Simulation summary

## V2S3Te (space group P3m1, trigonal), neutral S_Te, 24-atom supercell
LDA results
D(E) averaged from about 0.4 eV below to about 0.4 eV above EF: 0.633 states/eV per atom
spin polarization P close to the Fermi level: -19.26 %
total spin moment ms of the cell: 5.818 Bohr magnetons
largest on-site spin moment: 0.979 Bohr magnetons

## IrSn2 (space group Fm-3m, cubic)
LDA results
D(E) averaged from about 0.4 eV below to about 0.4 eV above EF: 0.418 states/eV per atom

## C15 HfZn2 (space group Fd-3m, cubic), In_Zn, 1 in every 16 substituted
PBEsol results
D(E) averaged from about 0.4 eV below to about 0.4 eV above EF: 0.868 states/eV per atom

## Ta2Co4AlAg (space group Cmmm)
PBEsol results
D(E) averaged from about 0.4 eV below to about 0.4 eV above EF: 0.846 states/eV per atom
largest on-site spin moment: 0.007 Bohr magnetons

## VFe2Al (space group Fm-3m), neutral V-on-Al antisite, 32-atom cell
PBEsol results
D(E) averaged from about 0.4 eV below to about 0.4 eV above EF: 0.877 states/eV per atom

## covellite CuS (space group P63/mmc, hexagonal)
PBE results
D(E) averaged from about 0.4 eV below to about 0.4 eV above EF: 0.327 states/eV per atom

## NbS2 (space group P63/mmc)
PBE results
remark: doubtful
D(E) averaged from about 0.4 eV below to about 0.4 eV above EF: 0.681 states/eV per atom

## alpha-ZrSi (space group Pnma), Al substituting for Si, under -1.6% of biaxial strain in the (001) plane, 12.5% Al
PBE results
D(E) averaged from about 0.4 eV below to about 0.4 eV above EF: 0.319 states/eV per atom